{"formula": "an extra Y atom in hydrogenated amorphous silicon, with 10% H", "case": "charge +2, Fermi level at mid-gap, mean over cells' lowest sites", "xc": "DD-PBE0 on r2SCAN geometries", "remark": "not checked against measurements; a learned potential made the glass; charge or spin leaves the guest in some cells; the glass settled further in some cells", "incorporation energy relative to an isolated Y atom [eV]": -4.87}
{"formula": "Sb_6 adsorbed on 4H-SiC(0001) precovered with 1 ML of H (one atop each topmost Si)", "case": "lowest-lying isomer found, unreacted with the support", "xc": "HSE06+D3(BJ)//r2SCAN+rVV10", "remark": "the same calculation in r2SCAN+rVV10 missed its lab check; rests on an intact structure that is metastable against reacting with the surface", "average adatom–adatom binding energy per atom of the cluster, isolated-adatom reference (positive = attractive) [eV]": 2.18}
{"formula": "wurtzite GaN", "sg": "P63mc", "case": "Be on Ga's site next to interstitial Be, charge +1, Cs symmetry, local vibrational mode: the 10th highest of 10, shared by the defect's Be and Be, in a phonon gap", "xc": "r²SCAN", "angle between the c axis and the displacement of the defect Be atom farther from its nearest N [deg]": 90}
{"formula": "[Ni(C2H4NO2)3]− in water", "case": "octahedral, triplet, ligand bound by 3 amine N and 3 carboxyl O; ligand, in any protonation state: glycinate", "xc": "B3LYP-D4/C-PCM with no outer waters", "max. harmonic vib. freq. [1/cm]": 3567}
{"formula": "gas-phase oxygen atom transfer reaction Rh(CH2CHCH2)(CO)2 + N2O → RhO(CH2CHCH2)(CO)2 + N2", "xc": "transition-state theory with Eckart tunneling on CCSD(T)//ωB97X-D3(BJ)", "remark": "the same calculation in ωB97M-V missed its lab check on rates; part of the path wasn't followed, so the barrier may be higher; a far lower saddle may exist; its basis overbinds saddles with such heavy atoms, so the barrier is probably too low", "log10 of the bimolecular rate constant in cm³/(molecule·s) at 100 °C (high-pressure limit)": -35.9, "log10 of the bimolecular rate constant in cm³/(molecule·s) at 200 °C (high-pressure limit)": -31.0, "log10 of the bimolecular rate constant in cm³/(molecule·s) at 300 °C (high-pressure limit)": -27.8, "log10 of the bimolecular rate constant in cm³/(molecule·s) at 400 °C (high-pressure limit)": -25.5}
{"formula": "amorphous In-Zn mixed oxide with a molar In-to-Zn ratio of 2:1", "case": "O atom (neighbours In at 2.15 Å (which has 6 O), In at 2.17 Å (5 O), In at 2.28 Å (6 O), In at 2.37 Å (5 O); 2.5 Å from the defect) at an O vacancy (charge +2; the missing O was bonded to 3 In; nearest metals In at 2.3 Å, In at 2.7 Å, In at 2.8 Å, Zn at 2.9 Å and Zn at 3.0 Å), 1 eV line broadening, absolute energy scale set by the measured peak of ZnO", "xc": "r2SCAN with half a core hole", "remark": "such values missed their lab check; a learned potential made the glass; includes a lasting rearrangement of the glass", "leading-edge position of the O K-edge XAS at σ_abs = 0.25 Mb [eV]": 530.89, "centroid energy of the O K-edge absorption spectrum between 528 and 548 eV [eV]": 538.20, "O K-edge XAS peak position (1st of 3 peaks) [eV]": 533.6, "hν at the 2nd of 3 O K-edge absorption maxima [eV]": 537.2, "photon energy at the 3rd of 3 O K-edge absorption maxima [eV]": 539.5}
{"formula": "Mn diffusion along the coincidence interface of Ru(0001) with β-Si3N4(0001)", "case": "coincidence-site match of 25:3 surface cells, θ = 30°, Si3N4 strain 2.6%, 2.6%", "xc": "r²SCAN", "remark": "this method missed its lab check; an idealized interface", "[2-1-10] diffusion activation energy, migration plus any defect formation [eV]": 3.07, "[01-10] diffusion activation energy, migration plus any defect formation [eV]": 3.07, "activation energy difference relative to bulk diffusion, along the easiest direction [eV]": -1.91, "Q_gb,min − Q_bulk + E_seg [eV]": -2.69}
{"formula": "monoclinic HfO2(001) sandwiched between Ti3AlC(001) electrodes", "case": "O atom (bonded to 1 Ti at 1.99 Å and 2 Hf at 2.00 to 2.21 Å; 3.2 Å from the defect's centre; 1.9 Å into the monoclinic HfO2(001) from the electrode's outer plane) at C on O's site (1.5 Å outside the electrode's outer plane) in a stack", "xc": "PBEsol ΔSCF on r2SCAN geometries", "remark": "atoms' shifts narrowly missed their lab check; one small model of the interface; atoms move off their sites; the stack's own moments are left out", "defect-induced shift in the O 1s binding energy of the same atom [eV]": -0.32, "initial-state contribution to the O 1s core-level shift relative to the same atom without the defect [eV]": -0.29, "final-state contribution to the O 1s core-level shift relative to the same atom without the defect [eV]": -0.03}
{"formula": "the reaction HCOOH* → HCO* + OH* on Ir(111) precovered with 1.9 (Cp) per nm²", "case": "1.61 nm² cell", "xc": "harmonic transition-state theory on optB88-vdW//rev-vdW-DF2", "remark": "the same calculation in rev-vdW-DF2 missed its lab check on clean surfaces' barriers; the layer has a lower arrangement that the search missed; any barrier to entering the layer is left out", "common logarithm of the reaction probability per surface collision from the gas phase at 300 °C, layer blocking not included": -1.9}
{"formula": "transition state of the gas-phase ligand exchange Co(Me-amd)2 + Al(CH3)3 → Co(Me-amd)(CH3) + Al(Me-amd)(CH3)2", "case": "quartet path, step 2 of 2; Me-amd: N,N'-dimethylacetamidinate", "xc": "ωB97X-D3(BJ)", "Co–N distance (bond broken in the reaction) [Å]": 2.05, "Mayer bond order of the Co–N bond broken in the reaction": 0.36, "Al–C distance (bond broken in the reaction) [Å]": 2.49, "Mayer bond order of the Al–C bond broken in the reaction": 0.31, "cobalt–carbon distance for the bond that the reaction forms [Å]": 2.06, "Mayer bond index of the Co-C bond that the reaction creates": 0.79}
{"formula": "Ge DB backed by three Ge atoms near the Ge(001)/GeO2 interface", "case": "0.9 Å into the Ge from interface 1, total charge 0, reaction: Ge-Cl + H2O → Ge-OH + HCl", "xc": "r2SCAN+rVV10 + transition-state theory with a kT/h prefactor", "remark": "one path at one site in one model; the products have a lower arrangement; not checked against measurements", "log10 of the ZPE-corrected reverse rate constant in s⁻¹ at 125 °C": 10.7, "log10 of the ZPE-corrected reverse rate constant in s⁻¹ at 400 °C": 11.9}
{"formula": "Zn_Al point defect close to the interface of amorphous Al2O3 on amorphous In3GaZn2O8", "case": "distance to interface 2 = 1.2 Å, in a-Al2O3, O coordination number 4", "xc": "HSE06", "remark": "one site in one model; involves a charge at which the stack's own anions bond to each other; this method missed its lab check", "ε(+1/-1) − E_VBM, a-In3GaZn2O8 [eV]": 0.77, "thermodynamic transition level (+1/-1), energy below the conduction band minimum of amorphous In3GaZn2O8 [eV]": 1.49, "ε(+1/-1) − E_VBM, a-Al2O3 [eV]": 1.23, "thermodynamic transition level (+1/-1), energy below the conduction band minimum of amorphous Al2O3 [eV]": 4.21}
{"formula": "Ge vacancy near the SiO2/relaxed Si0.25Ge0.75(001) interface", "case": "at a depth of 6.1 Å in the Si0.25Ge0.75 from interface 2, with 3 Ge + 1 Si as nearest neighbors", "xc": "HSE06", "remark": "one site in one model", "total spin magnetisation in charge state +1 [μB]": 1, "closest Ge–Ge distance across the vacancy at charge +1 [Å]": 3.41, "highest Hirshfeld atomic spin density, on Si, q = +1 [μB]": 0.45}
{"formula": "elementary step Al(CH3)2Cl* → Al(CH3)Cl* + CH3* on Al3Sc(111) (Al/Sc termination) precovered with 2.5 acetylacetonate per nm²", "case": "2.03 nm² cell, acac: acetylacetonate", "xc": "RPBE//rev-vdW-DF2", "remark": "the barrier may be too high, as the path starts above the reactants' lowest state", "transition-state energy relative to the adsorbed reactant [eV]": 1.15, "E_TS − E(gas-phase reactant) [eV]": 0.34}
{"formula": "rhombohedral perovskite LaAlO3", "case": "Cl interstitial", "xc": "DD-RSH-CAM", "remark": "a lower state may be missing; a further charge may be stable; the guest may have taken a host atom's site; this method missed its lab check", "lowest stable charge state q [e]": -1}
{"formula": "the reaction Sc(Me-amd)3(g) + 3 SiH2I2(g) → ScSi(s) + 2 SiHI3(g) + 4 C2H2(g) + 4 HCN(g) + 19/2 H2(g) + N2(g)", "case": "Me-amd: N,N'-dimethylacetamidinate", "xc": "RPBE//rev-vdW-DF2", "remark": "this method missed its lab check, putting depositions too far uphill", "electronic energy change of the reaction, ΔE [eV]": 18.08, "thermodynamic driving force as ΔG of reaction at 200 °C, each gas at 1 bar [eV]": 4.91, "thermodynamic driving force as ΔG of reaction at 300 °C, each gas at 1 bar [eV]": 2.67, "thermodynamic driving force as ΔG of reaction at 400 °C, each gas at 1 bar [eV]": 0.40}